r²SCAN predicts that CdHg₂Te₃ (No. 25) has a lattice parameter a of 4.648 Å, a lattice constant b of 13.95 Å and a unit-cell edge length c of 6.556 Å.
r²SCAN gives a Zr atom occupying a Ca lattice site (Zr_Ca) in Ca₂Pd₃AuAl₄ (No. 115) (1 in 8) a lattice parameter a of 4.312 Å, a unit-cell edge length c of 10.20 Å, a mean distance between the dopant and its 16 nearest neighbours of 3.270 Å and a change in cell volume per atom of -1.607 %.
r²SCAN predicts that MnIr4Ga3 (I4/mmm) has a lattice parameter a of 4.277 Å and a unit-cell edge length c of 12.11 Å.
r²SCAN predicts that a Cr atom occupying a Ni lattice site (Cr_Ni) in NiSi₂ (No. 225) (1 in 16) has a lattice parameter a of 5.380 Å, a mean distance between the dopant and its 8 nearest neighbours of 2.322 Å and a change in cell volume per atom of 0.021 %.
r²SCAN gives Co substituting for Cu in SrCuBi (P63/mmc) (1 in 8) (remark: doubtful: the run may have ended in a false, metastable or unconverged electronic or spin state) a lattice parameter a of 4.633 Å, a unit-cell edge length c of 8.921 Å, a mean distance between the dopant and its 3 nearest neighbours of 2.654 Å and a change in cell volume per atom of -0.290 %.
r²SCAN predicts that V substituting for Nb in L12 NbRu3 (Pm-3m) (1 in 8) has a lattice parameter a of 3.860 Å, a mean distance between the dopant and its 12 nearest neighbours of 2.671 Å and a change in cell volume per atom of -0.857 %.
r²SCAN predicts that a Si atom occupying a C lattice site (Si_C) in La₃Rh₂C₂N₃ (No. 139) (1 in 10) has a lattice parameter a of 3.805 Å, a unit-cell edge length c of 20.45 Å, a mean nearest-neighbor distance d_NN of the dopant site of 1.727 Å and a change in cell volume per atom of 1.625 %.
r²SCAN gives a Ga atom occupying an Ag lattice site (Ga_Ag) in 2H delafossite AgAlO₂ (1 in 8) a lattice parameter a of 2.873 Å, a unit-cell edge length c of 12.31 Å, a mean distance between the dopant and its 2 nearest neighbours of 2.142 Å and a change in cell volume per atom of -0.079 %.